Computed values

N on O's site in amorphous In-Ga-Zn oxide (In:Ga:Zn = 10:1:1), at an O site originally bonded to Ga at 1.83 Å, Zn at 1.94 Å, In at 2.13 Å, Fermi level at the conduction band minimum, against ½N2 and ½O2 | HISS (remark: a learned potential made the glass; not checked against measurements, and a related check on crystals missed; one site in one model; may include the glass's own relaxation) | formation energy (charge +1): 5.77 eV | formation energy (charge -1): 4.50 eV
an isolated pair of neutral Ba and Pt atoms, lowest electronic state found, relative to the separate atoms | scalar-relativistic MP2 (remark: not checked against measurements; lacks spin-orbit coupling, which matters here) | interaction energy (1.2 Å apart): 133.1 eV | interaction energy (1.3 Å apart): 82.83 eV | interaction energy (1.4 Å apart): 50.92 eV | interaction energy (1.5 Å apart): 30.39 eV | interaction energy (1.6 Å apart): 17.08 eV | interaction energy (1.8 Å apart): 2.892 eV
the gas-phase dissociative ionization e⁻ + ZrF(OH)2 → ZrF(OH) + OH⁺ + 2 e⁻ | r2SCAN-D4//ωB97X-D3(BJ) (remark: not checked against measurements; a ground state's spin is unsure) | thermochemical threshold energy at 0 K: 18.60 eV
a-GaZnO (Ga:Zn = 5:1), Ga atom (bonded to 4 O; 3.94 Å from the defect) at interstitial H (charge -1; as a hydroxyl; nearest metals Zn at 2.4 Å, Ga at 2.4 Å, Ga at 2.9 Å, Ga at 3.1 Å and Ga at 3.6 Å) | r2SCAN meta-GGA (remark: such values missed their lab check; a learned potential made the glass; metals trap two of the electrons, and in HSE06 such forms are almost never as stable as charge +1; includes a lasting rearrangement of the glass) | quadrupole coupling C_Q of ⁷¹Ga: -16.8 MHz | field-gradient asymmetry η: 0.41